First-principles data

We ran r2SCAN on a randomly mixed alloy of ZnSi0.75Ge0.25N2 [Pna2_1, no. 33] and found that its energy of formation is -0.80 eV per atom. When a randomly mixed alloy of MgGe0.625Si0.375As2 [I-42d, no. 122] is calculated with r2SCAN, the energy of formation is -0.38 eV per atom.